DFT results

crystal, symmetry, method, result
GaZr3N2, P63/mmc, DFT (r2SCAN), bulk modulus B 181 GPa
Lu2H3, P42/mcm, DFT (r2SCAN), crystal density 9.34 g/cm^3; formation energy ΔEcp relative to the most competing phases 30 meV/atom; E_coh 3.79 eV/atom; N(EF) 0.23 per eV per atom